First-principles data

Q: What does transition-state theory on rev-vdW-DF2//r2SCAN+rVV10 give for the reaction [C5H9O2]* + Hf(NMe2)4 → NMe2* + [C5H9O2]Hf(NMe2)3 (Hf(NMe2)4 = tetrakis(dimethylamido)hafnium) at a full inhibitor layer of pivalic acid (bound by tBuCOOH + NH2* → C5H9O2* + NH3; 3.4 per nm²), less one molecule per cell, on amorphous Si$_3$N$_4$ film surface with NH$_2$ and NH site densities of 4.3 and 4.3 nm⁻², respectively (A = 1.16 nm², P = 10 Pa) (remark: not checked against measurements; from a constrained structure, not a true saddle; its edge-sharing tetrahedra may be unusually reactive; one patch of a glass that a learned potential made; the slab has a lower form; with estimated vibrations)?
A: The log10 of the surface reaction rate constant relative to the adsorbed state, k in s⁻¹, T = 250 °C is -28.1.

Q: What does RPBE//rev-vdW-DF2 give for the surface reaction WF$_6$(ads) + B(ads) → WF$_5$(ads) + BF(ads) on W(110) (remark: this method puts whole depositions too far uphill; an adsorbed state has a lower form, perhaps behind a barrier)?
A: The reaction energy relative to isolated adsorbed species, without coadsorbate interactions is -2.09 eV.

Task: estimate the r2SCAN+rVV10 result for the reaction SiH2Cl2(g) → SiHCl2* + H* (dissociative adsorption; SiHCl2 goes to the Si adatom and H to the Si rest atom) at an adatom and the nearest rest atom (bare Si and bare Si) on clean Si(111)-2x2, adatom model (1.54 nm² supercell).
Answer: d(Si–Si) at the TS (bond formed) 3.17 Å, d(H–Si) at the TS (bond formed) 1.81 Å, R(Si-H) in the transition-state geometry, bond broken 1.71 Å and lower bound on the imaginary mode frequency at the first-order saddle point 448 cm⁻¹

Q: What does RPBE//rev-vdW-DF2 give for the reaction Ti(Cp)* + H* → Ti* + CpH* on Si-terminated TiSi(210) (axes b < c < a) (remark: this method puts whole depositions too far uphill)?
A: The reaction energy relative to isolated adsorbed species, without coadsorbate interactions is 2.44 eV.

Task: estimate the DFT-r2SCAN result for rock salt AlN with Mg on 12.5% of the cation sites and Ti on 12.5% of the cation sites (stress-free, one quasi-random Al36Mg6Ti6N48 cell) (remark: the same calculation in r2SCAN+rVV10 missed its lab check).
Answer: ΔE relative to wurtzite 176.5 meV per formula unit

Q: What does RPBE//rev-vdW-DF2 give for an overlayer of NH$_3$ on Si-terminated NbSi$_2$(10-12) (supercell area of 1.53 nm²) (remark: not checked against measurements; the surface itself rearranges)?
A: The average binding energy per adsorbate at 2.6 per nm², with negative meaning bound is -0.26 eV and the average binding energy per adsorbate at 3.9 per nm², with negative meaning bound is -0.12 eV.

Q: What does PBEsol ΔSCF on r2SCAN+rVV10 geometries give for a C atom (in C4CoO4; bonded to O and Co, and to Co and Si of the surface) of reacted Co2(CO)8 (split into 2 × C4CoO4 (on Co and Si)) on pristine CoSi$_2$(111) terminated by a complete Si–Co–Si triple layer (0.91 nm⁻² coverage) (remark: its lab check passed, but had no case like this; other products may be lower)?
A: The C 1s binding energy (referenced to the Fermi level, calibrated to one measured line) is 285.63 eV.

Q: What does optB86b-vdW on r2SCAN geometries give for vacancy-assisted gold migration in Mo2 N1 (space group I4$_1$/amd, no. 141) (Mo-substitutional, in a pair with V_Mo, rich limits at Δμ$_i$ = 0 or zero vacancy formation energy, whichever is reached first, without other compounds) (remark: the same calculation in r2SCAN missed its lab check; the host's order may not be its lowest; the perfect host can distort, which makes this less sure; may not be converged with the cell's size; diffusion in real samples may be far faster)?
A: The Mo-rich activation energy for diffusion via equilibrium vacancies is 2.71 eV and the N-rich activation energy for diffusion via equilibrium vacancies is 2.46 eV.

Q: What does HSE06 on r2SCAN geometries give for a Ga atom (bonded to 4 O; to 5 O without the defect; 2.25 Å from the defect) at an O vacancy holding one H (charge +1; as H on metal; the missing O was bonded to 2 In and 2 Ga; nearest metals Ga at 2.0 Å, In at 2.1 Å, Ga at 2.3 Å, In at 2.7 Å and Ga at 3.3 Å) in amorphous indium gallium oxide with an atomic In:Ga ratio of 3:1 (remark: such values missed their lab check; a learned potential made the glass)?
A: The ⁷¹Ga quadrupolar coupling constant C_Q is 36.7 MHz.

Task: estimate the r2SCAN+rVV10 result for one Mo atom on free-standing graphene with a single C vacancy whose 3 rim atoms are replaced by N (at the transition state for passing through).
Answer: atom–sheet distance, measured from the sheet's mid-plane 1.12 Å, QTAIM charge of Mo 1.44 e, r$_{min}$(Mo–N) 1.84 Å, r$_{min}$(Mo–C) 2.47 Å and deformation energy, E$_{def}$, of the 2D sheet 4.13 eV

Task: estimate the scalar-relativistic r2SCAN result for the Ni + In system (two neutral atoms in free space) (lowest-energy state found, with respect to the isolated atoms) (remark: not checked against measurements).
Answer: E$_{int}$ at R = 0.3 Å 8598.9 eV, E$_{int}$ at R = 0.35 Å 5785.3 eV, E$_{int}$ at R = 0.4 Å 4027.8 eV, E$_{int}$ at R = 0.45 Å 2905.6 eV, E$_{int}$ at R = 0.5 Å 2093.2 eV and E$_{int}$ at R = 0.6 Å 1101.4 eV

Q: What does B3LYP-D4/C-PCM give for the first transition state in the aqueous cleavage of the Sn-O bond of Sn(CH3)(OH)2-OSn(OH)2CH3 (a cluster model of a tin-oxo resist) by NH3 (3 further explicit waters, etchant at 1 mol/L, a path on which the metal first binds the new group; at this point: Sn-N forms)?
A: The interatomic distance r(Sn-O) for the bond to the departing group is 1.985 Å, the imaginary frequency magnitude is 120 cm⁻¹, the d(Sn–N) of the forming bond is 3.140 Å and the attack angle relative to the bond to the leaving group is 79 degrees.